* HfIrGe (P6₃mc, hexagonal): LDA density of states N(E) averaged over approximately E_F ± 0.4 eV 0.594 states/eV per atom
* YNi₁₂ (I4/mmm, tetragonal), neutral oxygen interstitial (Oᵢ), periodic cell with 26 atoms: PBEsol density of states N(E) averaged over approximately E_F ± 0.4 eV 1.500 states/eV per atom, spin polarization around the Fermi energy -45.46 %, highest spin magnetic moment among all atomic sites 0.501 μ_B
* Ti₂TaNbAl₁₀Hg₂ (P4mm, tetragonal), middle pair: HSE06 density of states N(E) averaged over approximately E_F ± 0.4 eV 0.397 states/eV per atom
* Zr₄AuIn₃ (P4/mmm, tetragonal), tantalum atom occupying a zirconium lattice site (Ta(Zr)) (next to 8 In and 4 Zr), 1 out of 16: rev-vdW-DF2 density of states N(E) averaged over approximately E_F ± 0.4 eV 0.670 states/eV per atom